Calculated properties

[DFT (r2SCAN)] TiSi2 (Fddd, no. 70), sulfur incorporated on the silicon sublattice, with a the shortest axis and c the longest (remark: not checked against measurements; a lower pair with a displaced host atom isn't counted): ΔEf relative to the most stable S site (Si-rich limit set by E_f = 0 for a native defect) = 0.17 eV
[HISS] interstitial gallium near the interface between amorphous HfO2 and the underlying amorphous InGaZn4O7, 0.1 Å into the amorphous HfO2 from interface 2, bonded to 5 O at charge +3, bonded to 5 O at charge +1 (remark: one site in one model; shallow levels aren't counted): stable defect charge from VBM to CBM of amorphous InGaZn4O7 = 3 e
[ωB97X-D3(BJ)] the transition state of the gas-phase protolysis Rh(EtCp)(cod) + HI → Rh(cod)I + EtCpH, singlet path; EtCpH: 1-ethylcyclopentadiene, cod: 1,5-cyclooctadiene: distance between the H and C atoms of the bond being made = 1.41 Å, BO_Mayer(H–C) of the forming bond = 0.40
[LAK with a full core hole on r2SCAN geometries] amorphous InGaZnO_x (In/Ga/Zn molar ratio 1/4/1), O atom (neighbours Ga at 1.78 Å (which has 4 O), Zn at 1.91 Å (5 O), Zn at 2.02 Å (5 O)), defect-free, quenched sample 5, 1 eV broadening, energy scale calibrated to ZnO's measured peak (remark: such values missed their lab check; a learned potential made the glass): O K-edge XANES onset energy at σ = 0.25 Mb = 531.96 eV, intensity-weighted mean energy of the O K-edge absorption (528–548 eV) = 538.73 eV, O K-edge XAS peak position (1st of 3 peaks) = 534.6 eV, energy of the 2nd of 3 peaks in the O K-edge XANES = 540.8 eV, energy position of peak 3 of 3 in the O K-edge absorption spectrum = 547.1 eV
[DFT (PBEsol)] C diffusion along the fcc Ir Σ3[1-10](112) STGB (remark: the same calculation in r2SCAN missed its lab check): energy of C in the substitutional position above its ground-state configuration there = 1.22 eV, excess energy of C on an interstitial site over the most favorable C configuration there = 0.00 eV
[hybrid DFT (HSE06)] N-for-Si substitution near the SiO2/Si(001) interface, 1.5 Å into the Si from interface 2, at a site bonded to 2 O + 2 Si, Fermi level at the VBM of Si, against N2 molecules and Si (remark: one site in one model; not checked against measurements): formation energy (q = -2) = 6.76 eV
[hybrid DFT (HSE06)] O vacancy in amorphous In–Ge–O with a cation ratio In:Ge of 5:1, mean over 5 sites with 3 In around the O site (remark: a learned potential made the glass; probably too shallow; leaves out levels buried in the valence band; some of its traps are shallow in r2SCAN, and may ionise in a larger cell): occupied Kohn–Sham defect level relative to the CBM, q = 0 = -1.05 eV
[DFT (r2SCAN)] HfO2 (Pca2_1, no. 29), pair made of nitrogen incorporated on the oxygen sublattice and a hydrogen interstitial, charge +2, at a 3-fold site of O, C1 symmetry, local vibrational mode: the 2nd highest of 4, a bend or wag of H across its bond to N: harmonic vibrational wavenumber = 1377 cm-1, harmonic frequency with the defect's H replaced by D = 1020 cm-1, harmonic LVM frequency (defect nitrogen as ¹⁵N instead of ¹⁴N) = 1375 cm-1, harmonic LVM frequency with one ¹⁶O located 1.50 Å from the defect N replaced by ¹⁸O = 1374 cm-1
[DFT (r2SCAN)] GaN, pair made of germanium incorporated on the gallium sublattice and zinc incorporated on the gallium sublattice, charge 0: Bader effective charge of an individual N atom at a distance of 3.4 Å from the defect center = -1.60 e, Bader effective charge of an individual Ga atom at a distance of 3.5 Å from the defect center = 1.62 e, Ga Bader charge (mean of 2 atoms, 4.2 Å from defect centre) = 1.62 e, Bader effective charge of an individual Ga atom at a distance of 4.8 Å from the defect center = 1.62 e
[r2SCAN on r2SCAN+rVV10 geometries] clean Si(111) 2×2, adatom/rest-atom reconstructed, O atom (in C5H7O2; bonded to C, and to Si of the surface; one of 2 alike) of reacted acetylacetone (enol) (split into C5H7O2 (on Si) and H (on Si)), coverage 0.65 per nm² (remark: the real surface's full reconstruction is left out; other products may be lower): net Bader charge of the oxygen atom in the ground state = -1.36 e, max–min spread in initial-state O 1s chemical shifts among like atoms = 0.07 eV
[harmonic transition-state theory on RPBE//rev-vdW-DF2] decomposition of surface-bound Si2H6 to surface-bound SiH3SiH2 and H on Ru(0001) with 5.9 coadsorbed Cl atoms per nm², 1.02 nm² cell (remark: an adsorbate has partly split): log₁₀(k_−1/s⁻¹), reverse step, per site with θ = 1 for each reacting adsorbate, T = 300 °C = 8.0
[PBE0-D3(BJ) on r2SCAN+rVV10 geometries] amorphous SiO2 containing one OH for every six silicon atoms (simulated as Si36O75H6), reaction Si-OH + CH3OH → Si-OCH3 + H2O of one molecule with one Si-OH bond, at one 1.61 Å bond picked for a low transition state, with the attacked Si bonded to 4 O, and the leaving O to 1 H and 1 Si at an angle of 121° to the bond (remark: barely checked against measurements; the glass is a bond-switching model; probably about 0.2 eV too low, to judge by coupled cluster on molecules; the highest of 2 saddles; includes a lasting rearrangement of the glass): ETS (vs. free gas + empty glass) = 0.73 eV